DFT results

In2SeS (space group Pmn21)
functional: r2SCAN+D4
remark: doubtful: it relaxed to a cell whose proportions differ from the given one's by over 8%
hole effective mass (harmonic mean over directions): 0.434 m_0

LuSc3C3 (space group Cc)
functional: PBEsol
remark: doubtful: the gap is so narrow that the bands may be inverted
hole effective mass (harmonic mean over directions): 0.093 m_0

Nb2AlLaO8 (space group P2)
functional: LDA
remark: doubtful
hole effective mass (harmonic mean over directions): 1.290 m_0

SiBiTe3 (space group P-31m), sheet, 1 layer
functional: LDA
hole effective mass (harmonic mean over directions): 0.801 m_0

MgAg2GeO4 (space group I-4)
functional: vdW-DF-C09
remark: doubtful: the gap is so narrow that the bands may be inverted
hole effective mass (harmonic mean over directions): 2.583 m_0

orthorhombic CaF2
functional: r2SCAN
hole effective mass (harmonic mean over directions): 2.263 m_0

Zn2C2P3N (space group Cc)
functional: PBEsol
hole effective mass (harmonic mean over directions): 0.796 m_0
mixing energy relative to ZnCN2 and ZnCP2 in the I-42d structure: 7.934 meV atom⁻¹

Bi5As3Se12 (space group Pm)
functional: LDA
hole effective mass (harmonic mean over directions): 0.519 m_0